{"compound": "cubic scandium sesquioxide", "space_group": "Ia-3, No. 206", "system": "magnesium in an interstitial position (Mg_i)", "method": "HSE06 hybrid DFT", "nearest-neighbour Mg–O distance, charge state +2 [Å]": 2.06, "nearest-neighbour Mg–O distance, charge state +1 [Å]": 2.05, "nearest-neighbour Mg–O distance, charge state 0 [Å]": 2.04}
{"compound": "ordered Hf0.5Zr0.5O2", "space_group": "Cmmm, No. 65", "system": "magnesium on the hafnium site (MgHf)", "method": "r2SCAN meta-GGA", "nearest-neighbour Mg–O distance, charge state -1 [Å]": 2.10, "displacement of Mg from the lattice site in charge state -1 [Å]": 0.06}